First-principles data

Within one-shot HSE06 on r2SCAN+rVV10 orbitals and geometries, a self-supporting (101)-cut sheet of tetragonal anatase (I41/amd) TiO<sub>2</sub> made up of 6 layers of cations ((2×1) surface supercell, unpassivated, 2 Sm_Ti + 1 V_O per 39 Å², dopants in the top cation layer) (remark: the same calculation in r2SCAN+rVV10 missed its lab check) is found to have a samarium segregation energy relative to the mid-slab position, negative values favorable of -0.313 eV per Sm.